Computed values

trigonal Ga₂InScO₆ (space group P3̄m1, trigonal), Scᵢ⁰, 30-atom supercell, elemental reference states by MACE-MPA-0 (machine-learned potential) => formation energy E_f 1.65 eV
tetragonal Ge₅C (space group I4̄m2, tetragonal), v_Ge⁰ (site 1 of 3), 30-site supercell, μ_Ge at the Ge-rich limit by PW91 (remark: doubtful: it includes the strain energy of another functional's geometry) => formation energy E_f -0.30 eV
Ga2Al2SbAs3 (space group Amm2), neutral As vacancy (site 2 of 2), 48-atom cell, from the pure elements by DFT (PBEsol) => formation energy E_f 3.48 eV
tetragonal ReNCl₄ (space group I4, tetragonal), Cl_N⁰, 24-atom supercell, elemental reference states by r2SCAN+rVV10 (remark: doubtful: it includes the strain energy of another functional's geometry) => formation energy E_f -0.89 eV
LiCu2P2 (space group I4/mmm), neutral Cu-on-Li antisite, 25-atom cell, from the pure elements by PET-OMAD-S (machine-learned potential) => formation energy E_f 1.95 eV
monoclinic ordered In₀.₂₅Ga₀.₂₅Al₀.₅N (space group Pm, monoclinic), v_N⁰ (next to 3 Al and 1 Ga), 32-atom supercell, elemental reference states by DFT (PBEsol) => formation energy E_f 5.21 eV
monoclinic GeSiN₂O (space group P2₁, monoclinic), v_O⁰, 30-atom supercell, elemental reference states by SevenNet-0 (machine-learned potential) => formation energy E_f 4.96 eV
trigonal Al₆Cu₂NiCo (space group P3m1, trigonal), v_Al⁰ (next to 6 Al, 4 Cu and 1 Ni), 30-atom supercell, elemental reference states by PET-MAD-S 1.6 (machine-learned potential) => formation energy E_f 2.23 eV
Hf2CSn MAX phase (space group P63/mmc), neutral Hf vacancy, 32-atom cell, from the pure elements by MACE-MPA-0 (machine-learned potential) => formation energy E_f 3.99 eV
rhombohedral W₂Hf₂C₃ (space group R3̄m, rhombohedral), v_Hf⁰, 28-atom supercell, elemental reference states by r2SCAN meta-GGA (remark: doubtful: it includes the strain energy of another functional's geometry) => formation energy E_f 2.98 eV
Cd5ZnS6 (space group P3m1), neutral S vacancy (site 3 of 6), 48-atom cell, from the pure elements by DFT (PBEsol) => formation energy E_f 2.88 eV
W4SSe7 (space group P3m1), neutral Se vacancy (site 4 of 7), 36-atom cell, from the pure elements by optB88-vdW (remark: doubtful: it includes the strain energy of another functional's geometry) => formation energy E_f 2.63 eV
InGaAs2 (space group P-4m2), neutral In vacancy (site 2 of 2), 24-atom cell, from the pure elements by DFT (PBE) (remark: doubtful: it includes the strain energy of another functional's geometry) => formation energy E_f 2.54 eV
Zn4GeSiO8 (space group I-4), neutral Zn interstitial, 28-atom cell, from the pure elements by DFT (PBEsol) => formation energy E_f 3.33 eV
tetragonal Pd₂SrAs₂ (space group I4/mmm, tetragonal), As_Pd⁰, 25-atom supercell, elemental reference states by DFT (PBE) (remark: doubtful: the cell's symmetry or starting geometry may have kept it from a lower structure) => formation energy E_f 1.84 eV
tetragonal NbZrO₄ (space group P4̄m2, tetragonal), Zr_Nb⁰, 24-atom supercell, elemental reference states by r2SCAN meta-GGA => formation energy E_f -3.62 eV
ScAl3O6 (space group Cm), neutral Al vacancy (site 2 of 3), 30-atom cell, from the pure elements by r2SCAN+D3(BJ) (remark: doubtful: it includes the strain energy of another functional's geometry) => formation energy E_f 12.21 eV
trigonal ordered In₀.₅Al₀.₅N (space group P3m1, trigonal), v_Al⁰, 36-atom supercell, elemental reference states by MACE-MPA-0 (machine-learned potential) => formation energy E_f 7.96 eV
tetragonal GaThSi (space group I4̄m2, tetragonal), Si_Ga⁰, 30-atom supercell, elemental reference states by r2SCAN+D3(BJ) (remark: doubtful: it includes the strain energy of another functional's geometry) => formation energy E_f 0.11 eV
monoclinic ordered Ga₀.₅Al₀.₅P₀.₇₅As₀.₂₅ (space group Pm, monoclinic), Asᵢ⁰, 32-atom supercell, elemental reference states by PBEsol+D3(BJ) (remark: doubtful: it includes the strain energy of another functional's geometry) => formation energy E_f 3.53 eV
trigonal AgYMg (space group P31m, trigonal), Ag_Y⁰, 27-atom supercell, elemental reference states by DFT (PBEsol) => formation energy E_f 1.20 eV
hexagonal ordered W₀.₅Mo₀.₅Se₂ (space group P6̄m2, hexagonal), Se_W⁰, 24-atom supercell, elemental reference states by PET-OMat-S+D3(BJ) (machine-learned potential) => formation energy E_f 4.24 eV
Bi₂Sb₄Te₉, v_Sb⁰ (site 1 of 4) in a sheet, 30-atom supercell, elemental reference states by DFT (PBEsol) (remark: doubtful) => formation energy E_f 2.17 eV
rhombohedral ordered Cd₀.₅Zn₀.₅Sn₀.₅Ge₀.₅O₃ (space group R3, rhombohedral), v_Ge⁰, 40-atom supercell, elemental reference states by PET-OMat-S (machine-learned potential) => formation energy E_f 9.07 eV